## a-InGaO (In:Ga = 2:1), O atom (neighbours Ga at 1.91 Å (which has 4 O), In at 2.12 Å (5 O), In at 2.21 Å (5 O), In at 2.31 Å (6 O); 2.32 Å from the defect) at an O vacancy (charge 0; the missing O was bonded to 4 In; nearest metals In at 1.7 Å, In at 1.9 Å, In at 2.3 Å, In at 2.4 Å and Ga at 3.5 Å)
LAK with a full core hole on r2SCAN geometries results
remark: such values missed their lab check; a learned potential made the glass; it may ionize in a larger cell
O K-edge XAS onset shift vs. the same atom in the defect-free structure: -0.86 eV
O K-edge XAS centroid shift vs. the same atom in the defect-free structure: -0.17 eV

## 4H-SiC, substitutional W on the C site, 4H structure, W relaxed to an interstitial-like position next to the vacant hexagonal carbon site, defect charge +2, 1×10²⁰ defects per cm³, excluding scattering by free carriers
PBEsol (partly with r2SCAN force constants) + T-matrix and Boltzmann transport results
remark: the same calculation in r2SCAN missed its lab check on dopants that give free carriers; the defect's scattering is probably a little low; from a small supercell, whose images affect the defect strongly
κ_L (⊥ c, 300 K): 79.0 W/mK
lattice thermal conductivity along the c axis at 300 K: 77.6 W/mK

## amorphous Ga-Zn oxide (Ga:Zn = 1:1), O atom (bonded to 2 Ga and 1 Zn; to 2 Ga and 2 Zn without the defect; 3.32 Å from the defect) at interstitial H (charge -1; as H on metal; nearest metals Zn at 1.7 Å, Zn at 1.7 Å, Ga at 3.1 Å, Ga at 3.2 Å and Ga at 3.4 Å)
HSE06 on r2SCAN geometries results
remark: such values missed their lab check; a learned potential made the glass; usually not the lowest form at this charge
¹⁷O quadrupole coupling constant (C_Q): 3.64 MHz

## gas-phase dissociation BMe2Ph⁺ → BMe2 + Ph⁺
ωB97M-V//ωB97X-D3(BJ) results
remark: not checked against measurements
D(0 K): 4.40 eV

## clean β-Ga2O3(010) slab, C atom (bonded to 3 H and C) of intact adsorbed EtSH, adsorbate coverage of 0.73 per nm²
r2SCAN ΔSCF on r2SCAN+rVV10 geometries results
remark: its lab check passed, but had no case like this; the surface is metastable, as it has a lower form; at best metastable, as a reacted form is lower
C 1s core-level binding energy (CLBE, from the surface's pre-adsorption vacuum level, aligned to one measured peak): 290.94 eV

## water-induced Zr–O bond scission in aqueous Zr(OH)3-OZr(OH)3 (a molecular model of ZrO2), no extra explicit H2O, [etchant] = 1 M, hydrolytic pathway
ωB97M-V/C-PCM//B3LYP-D4 results
remark: this method missed its lab check; includes the metal's uptake of water; the metal may hold too few waters; forms with a further bridge, which can be much lower, were left out
free energy of the pre-reaction complex with respect to the isolated reactants at 25 °C: -31.9 kJ/mol
transition-state Gibbs energy with respect to the separated reactants (Zr–O scission, 25 °C): 32.3 kJ/mol
Gibbs energy ΔG of the post-reactive complex relative to the reactants at infinite separation (25 °C): 40.8 kJ/mol

## reaction of RhH(CO)4 with CH3CH2OH to form Rh(CH3CH2O)(CO)4 and H2 in the gas phase
ωB97M-V//ωB97X-D3(BJ) results
remark: this method missed its lab check on transition metals' reaction enthalpies
H(products) − H(reactants) at 298 K: 100.0 kJ/mol
Gibbs free energy of reaction at 100 °C and 1 bar: 115.2 kJ/mol
Gibbs free energy of reaction at 200 °C and 1 bar: 119.7 kJ/mol
Gibbs free energy of reaction at 300 °C and 1 bar: 124.0 kJ/mol
Gibbs free energy of reaction at 400 °C and 1 bar: 128.2 kJ/mol

## O3 on bare t-W2N(001) (β-Mo2N structure type), undissociated, 0.68 molecules/nm²
r2SCAN+rVV10 results
remark: the surface is metastable, as it has a lower form; at best metastable, as a reacted form is lower in r2SCAN+rVV10
E_def(surface): 0.38 eV
adsorbate deformation energy: 1.41 eV
E_int between the deformed adsorbate and surface: -7.56 eV
non-local dispersion part of the adsorption energy: -0.28 eV
change in zero-point vibrational energy on adsorption: 0.02 eV
highest-frequency harmonic mode of the adsorbate: 792 cm-1

## Fe (Im-3m), Cl_i diffusion, ferromagnetic phase
r2SCAN + harmonic transition-state theory on rescaled RPBE geometries and vibrations results
remark: not checked against measurements; the small cell strains the interstitial, raising its energy; the small cell strains the saddle, raising its energy; this functional tends to overestimate metals' moments; most of the impurity would be trapped at vacancies, so a measured diffusivity would be lower
log₁₀ D (D in m²/s) at 100 °C: -12.8
log₁₀ D (D in m²/s) at 400 °C: -10.3
log₁₀ D (D in m²/s) at 800 °C: -9.1
effective activation energy of diffusivity, −k_B d(ln D)/d(1/T), at 400 °C: 0.43 eV
log10 of the diffusion pre-exponential factor D_0 (m²/s) at 400 °C: -7.1

## wurtzite GaN (P63mc), interstitial Pt, charge +1, spin 1/2, about C1 symmetry, nucleus: Ga with 4 N at 1.90 to 1.95 Å, 3.6 Å from the atom with the most spin
DD-PBE0 on HSE06 geometries results
remark: the isotropic part lacks core polarization
isotropic hf interaction constant a of ⁶⁹Ga: -26.9 MHz
axial hyperfine coupling constant b of ⁶⁹Ga (with A∥ = a + 2b): 1.60 MHz

## zincblende Al0.75Sc0.25N containing substitutional Ti (8.33 at.%, cation basis) and C (8.33 at.%, anion basis), zero stress, one Al32Sc12Ti4C4N44 special quasirandom structure (SQS)
DFT (LDA) results
remark: not checked against measurements
ΔE vs. wurtzite (B4): 118.0 meV per formula unit

## a-GaZnO (Ga:Zn = 1:2), O atom (neighbours Ga at 1.83 Å (which has 4 O), Zn at 1.88 Å (4 O), Zn at 1.92 Å (4 O); 3.75 Å from the defect) at an O vacancy (charge +2; the missing O was bonded to 1 Ga and 2 Zn; nearest metals Zn at 2.4 Å, Ga at 2.4 Å, Zn at 3.0 Å, Zn at 3.2 Å and Zn at 3.5 Å)
DFT-r2SCAN results
remark: not checked against measurements; a learned potential made the glass; without the cell's charged background, about 0.2 eV higher per unit of positive charge; with the core hole its sign may differ
O 1s binding energy shift in the initial-state approximation, relative to the O mean in the pristine film: -0.55 eV
initial-state oxygen 1s core-electron binding energy minus that of the same atom without the defect: -0.85 eV